Calculations on antisite–interstitial pair (Os_Al + Al_i) in intermetallic Os2Al3 [I4/mmm] (lowest-energy configuration found) with RPBE + dilute-defect thermodynamics with r2SCAN vibrations (remark: not checked against measurements; uses lower magnetic states in which it wasn't relaxed) yield a log10 c_eq (per lattice site) at 400 °C, stoichiometric composition of -43.8, a log10 of the equilibrium defect concentration per lattice site at 400 °C with 0.2 at.% excess Al of -48.4 and a log10 of the equilibrium defect concentration per lattice site at 400 °C with 0.2 at.% excess Os of -39.1.

With PBEsol + dilute-defect thermodynamics with r2SCAN vibrations, we obtain for the Al_Zr defect in Al3Zr (zirconium trialuminide) [I4/mmm] (tetragonal D0₂₃ phase, Pearson symbol tI16) (remark: not checked against measurements) a log10 c_eq (per lattice site) at 400 °C, stoichiometric composition of -12.8, a log10 of the equilibrium defect concentration per lattice site at 400 °C with 0.2 at.% excess Al of -2.7 and a log10 of the equilibrium defect concentration per lattice site at 400 °C with 0.2 at.% excess Zr of -21.7.

With r2SCAN + dilute-defect thermodynamics with r2SCAN vibrations, we obtain for the V_Al defect in intermetallic Al4Ca [I4/mmm] (Wyckoff multiplicity 4, site symmetry 4mm) (remark: this method missed its lab check on diffusion in compounds) a log10 c_eq (per lattice site) at 400 °C, stoichiometric composition of -5.9, a log10 of the equilibrium defect concentration per lattice site at 400 °C with 0.2 at.% excess Al of -6.8 and a log10 of the equilibrium defect concentration per lattice site at 400 °C with 0.2 at.% excess Ca of -2.7.

With RPBE + dilute-defect thermodynamics with r2SCAN vibrations, we obtain for the Pt_Al defect in intermetallic Pt2Al3 [P-3m1] (Wyckoff multiplicity 2, site symmetry 3m.) (remark: not checked against measurements) a log10 c_eq (per lattice site) at 400 °C, stoichiometric composition of -16.7, a log10 of the equilibrium defect concentration per lattice site at 400 °C with 0.2 at.% excess Al of -25.8 and a log10 of the equilibrium defect concentration per lattice site at 400 °C with 0.2 at.% excess Pt of -4.5.

Calculations on the Al_i defect in RhAl (rhodium aluminide) [Pm-3m] (near-⟨1-10⟩ Al-Rh split interstitial on the Rh site) with r2SCAN + dilute-defect thermodynamics with r2SCAN vibrations (remark: not checked against measurements) yield a log10 c_eq (per lattice site) at 400 °C, stoichiometric composition of -54.9, a log10 of the equilibrium defect concentration per lattice site at 400 °C with 0.2 at.% excess Al of -49.6 and a log10 of the equilibrium defect concentration per lattice site at 400 °C with 0.2 at.% excess Rh of -60.2.

With RPBE + dilute-defect thermodynamics with r2SCAN vibrations, we obtain for the Zr_Al defect in intermetallic Zr4Al3 [P6/mmm] (remark: not checked against measurements) a log10 c_eq (per lattice site) at 400 °C, stoichiometric composition of -9.6, a log10 of the equilibrium defect concentration per lattice site at 400 °C with 0.2 at.% excess Al of -16.5 and a log10 of the equilibrium defect concentration per lattice site at 400 °C with 0.2 at.% excess Zr of -2.7.

Calculations on the La_i defect in intermetallic Al2La [Fd-3m] (most favourable hollow-site position identified, excluding dumbbell configurations) with RPBE + dilute-defect thermodynamics with r2SCAN vibrations (remark: not checked against measurements) yield a log10 c_eq (per lattice site) at 400 °C, stoichiometric composition of -39.4, a log10 of the equilibrium defect concentration per lattice site at 400 °C with 0.2 at.% excess Al of -44.8 and a log10 of the equilibrium defect concentration per lattice site at 400 °C with 0.2 at.% excess La of -32.9.